DFT results

formula & space group & system & functional & direction-averaged hole mass m$_{h}$ (harmonic mean) [m_e] & E(ε) − E(0) [meV/atom] & average in-plane normal stress (+ tensile, − compressive) [GPa] \\
\hline
rhombohedral InBPSb & R3m, no. 160 & under biaxial strain of +3% in the (0001) plane, other dimensions fixed & DFT-PBEsol & 0.115 & 19.70 & 4.750 \\